Calculated properties

r²SCAN gives stannite Cu2HgSiTe4 in I-42m (-0.75% uniaxial strain along [110]) a strain averaged over the two transverse directions of 0.230 %.